First-principles data

crystal & case & method & remark & net atomic charge on the attacked W (Bader) [e] & net Bader charge on the departing O [e] \\
\hline
amorphous WO3 & reaction W-O + HF → W-F + H-O of one molecule with one W-O bond, at one 1.71 Å bond picked for a low transition state, with the attacked W bonded to 5 O, and the leaving O to 1 W, before the molecule comes & r2SCAN+rVV10 & a learned potential made the glass; its cells are open ones, with large voids & 2.94 & -0.83 \\